Relaxed structures from a DFT study of the aqueous cleavage of the Si-O bond of Si(OSiH3)F2-OSiH3 (a cluster model of SiO2) by H3PO4; 1 further explicit water

They can include metastable forms and fragments. Learned potentials proposed many of the starting structures.

The reactants' complex (2 F, 11 H, 7 O, 1 P and 3 Si atoms, singlet), relaxed in B3LYP-D4 in a continuum of water:
24
pbc="F F F"
F -1.791 0.98 0.045
Si -1.878 -0.317 -0.896
F -3.441 -0.374 -1.248
O -1.567 -1.648 -0.078
Si -0.479 -2.672 0.646
O -1.127 -0.091 -2.282
Si 0.275 0.136 -3.14
O 1.253 0.738 2.162
P 1.537 0.829 0.634
O 3.109 0.688 0.513
O 1.162 2.336 0.295
O 0.89 -0.164 -0.242
O -1.214 0.79 2.882
H -1.263 -3.873 1.017
H 0.584 -3.057 -0.305
H 0.077 -2.059 1.868
H 0.941 1.386 -2.716
H -0.148 0.265 -4.554
H 1.168 -1.031 -2.999
H 0.272 0.773 2.457
H 3.637 1.315 1.039
H 1.138 2.549 -0.655
H -1.417 1.523 3.485
H -1.716 0.979 2.071

The products' complex (2 F, 11 H, 7 O, 1 P and 3 Si atoms, singlet), relaxed in B3LYP-D4 in a continuum of water:
24
pbc="F F F"
F -1.79 -0.702 1.775
Si -1.435 0.798 1.38
F -2.458 1.701 2.197
O -1.605 1.04 -0.169
Si -2.066 1.131 -1.758
O 0.584 -1.418 -0.143
Si -0.457 -2.587 -0.703
O 0.033 1.167 1.931
P 1.549 0.799 2.255
O 2.371 1.466 1.102
O 1.63 -0.759 2.121
O 1.963 1.282 3.579
O 1.911 0.582 -1.343
H -0.989 0.535 -2.577
H -3.331 0.387 -1.932
H -2.248 2.559 -2.095
H 0.159 -3.328 -1.829
H -0.705 -3.488 0.442
H -1.729 -1.979 -1.161
H 1.45 1.201 -1.934
H 2.192 1.157 0.159
H 1.25 -1.131 1.257
H 2.723 0.33 -1.812
H 1 -0.744 -0.741

An intermediate (2 F, 11 H, 7 O, 1 P and 3 Si atoms, singlet), relaxed in B3LYP-D4 in a continuum of water:
24
pbc="F F F"
F -1.361 -0.426 2.172
Si -0.947 -0.434 0.519
F -2.27 -1.322 0.198
O -1.02 1.231 0.456
Si -1.288 2.352 1.672
O 0.491 -1.205 0.826
Si 1.103 -1.806 2.261
O -0.594 -0.495 -1.26
P -0.174 0.397 -2.411
O -0.937 0.068 -3.736
O -0.488 1.885 -2.046
O 1.299 0.2 -2.782
O 2.522 -1.123 -1.086
H -1.164 3.668 1.007
H -2.647 2.197 2.234
H -0.263 2.223 2.73
H 2.391 -2.438 1.896
H 1.342 -0.714 3.23
H 0.192 -2.821 2.833
H 1.822 -1.242 -0.401
H -1.893 0.261 -3.744
H -0.725 1.937 -1.077
H 1.877 -0.378 -2.083
H 2.732 -2.015 -1.407

An intermediate (2 F, 11 H, 7 O, 1 P and 3 Si atoms, singlet), relaxed in B3LYP-D4 in a continuum of water:
24
pbc="F F F"
F -2.217 0.809 -1.838
Si -0.765 0.527 -1.076
F 0.06 0.631 -2.465
O -0.922 1.765 -0.018
Si -2.06 2.893 0.414
O 0.931 0.299 -0.245
Si 1.507 1.202 1.084
O 0.143 -3.15 -0.452
P -0.994 -2.296 0.216
O -1.192 -1.021 -0.659
O -0.422 -1.68 1.563
O -2.217 -3.1 0.376
O 2.31 -1.727 -1.122
H -2.329 3.804 -0.722
H -3.31 2.216 0.831
H -1.486 3.648 1.548
H 2.804 0.556 1.383
H 1.712 2.603 0.674
H 0.593 1.083 2.231
H 0.989 -2.675 -0.691
H 2.529 -1.724 -2.069
H -0.334 -2.313 2.297
H 3.14 -1.918 -0.655
H 1.532 -0.432 -0.606
